DFT (r2SCAN) predicts that a (112)-oriented La₅MgRe₃O₁₆ surface [P-1, triclinic] (terminated by 2 O over O) has a surface energy of 1.02 J/m2.